{"compound": "Ba3ZrSn2O9", "space_group": "P-3m1", "method": "GGA-PBE", "mean electron effective mass [electron masses]": 0.33}
{"compound": "Zr2SSe2Te", "space_group": "P3m1, No. 156", "system": "+2% uniaxial strain along [1-100]", "method": "PBE+D3(BJ)", "density of states within about 0.4 eV of the Fermi level [states/eV per atom]": 0.447, "energy relative to the unstrained cell [meV/atom]": 2.336, "uniaxial stress, positive in tension [GPa]": 1.604}
{"compound": "MoAs", "space_group": "I41md", "system": "on the lattice of NbAs", "method": "revPBE", "density of states within about 0.2 eV of the Fermi level [states/eV per atom]": 0.747, "mean Fermi velocity [10⁵ m/s]": 3.358}
{"compound": "Sc2Ge3Te6", "space_group": "R3m, No. 160", "system": "-1% biaxial strain in the (0001) plane", "method": "rVV10", "density of states within about 0.4 eV of the Fermi level [states/eV per atom]": 0.240}
{"compound": "Al5GaP2Sb4", "space_group": "Cm, No. 8", "system": "+3% uniaxial strain along [010]", "method": "GGA-PBEsol", "volume [Å³ per atom]": 26.3}
{"compound": "Ga4P2AsSb", "space_group": "Pmm2, No. 25", "system": "+2% biaxial strain in the (100) plane", "method": "GGA-PBE", "longest distance from P to its first shell of neighbours [Å]": 2.473, "strain normal to the (100) plane [%]": -0.923}
{"compound": "lutetium orthoaluminate (LuAlO3)", "space_group": "R3c, No. 161", "system": "+1.6% biaxial strain in the (0001) plane", "method": "PET-MAD-S 1.6 (machine-learned potential)", "volume [Å³ per atom]": 10.2}
{"compound": "NiIrSi2", "space_group": "Pmn2_1, No. 31", "method": "LAK", "density of states at the Fermi level [states/eV per atom]": 0.149}
{"compound": "Mo5Ag2", "space_group": "Fmmm", "system": "-2.25% biaxial strain in the (001) plane", "method": "r²SCAN", "longest distance from Ag to its first shell of neighbours [Å]": 3.242, "strain normal to the (001) plane [%]": 1.904}
{"compound": "pyrite-type PtBi2", "space_group": "Pa-3", "method": "GGA-PBE", "formation energy [eV per atom]": -0.21}
{"compound": "VPdSi2", "space_group": "Pmc2_1, No. 26", "method": "GGA-PBE", "formation energy [eV per atom]": -0.37}
{"compound": "magnesium hafnate (MgHfO3)", "space_group": "R3c, No. 161", "method": "GGA-PBE", "lattice constant a [Å]": 5.294, "lattice constant c [Å]": 14.30, "density [g/cm³]": 7.195, "mean distance to the nearest neighbour [Å]": 2.044}
{"compound": "ordered Si1.5Ge0.5C", "space_group": "P6_3mc, No. 186", "method": "GGA-PBE", "theoretical band gap [eV]": 0.00}
{"compound": "Al", "space_group": "Im-3m", "method": "vdW-DF-cx", "density of states within about 0.2 eV of the Fermi level [states/eV per atom]": 0.423, "mean Fermi velocity [10⁵ m/s]": 16.14}
{"compound": "indium(II) telluride (InTe)", "system": "sheet, on the lattice of InSe", "method": "PBEsol+D3(BJ)", "ionization potential [eV]": 4.66}
{"compound": "Cu2SeSO8", "space_group": "Amm2, No. 38", "method": "GGA-PBEsol", "lattice constant a [Å]": 6.492, "lattice constant b [Å]": 5.385, "lattice constant c [Å]": 7.892, "density [g/cm³]": 4.406, "mean distance to the nearest neighbour [Å]": 1.640}